Computed values

compound	symmetry	functional	volume [Å³ per atom]
Ti3Ta2NbFe3Ru3	Cmm2, No. 35	PBEsol	14.0